AlHf4N3 [P63/mmc, hexagonal], wavelength: 555, thickness: 200; PBEsol, for the best-conducting or the mean polarisation (remark: above a zero of ε1 at 0.40 eV that is too damped to count); energy of the lowest plasmon for the best-conducting or the mean polarisation: 18.35 eV